Simulation summary

Task: estimate the r²SCAN+rVV10+SOC result for InGa2AlN2P2 (Pm).
Answer: formation energy referenced to the Amm2 phases of Ga3AlN2P2 and In3AlN2P2 14.36 meV/atom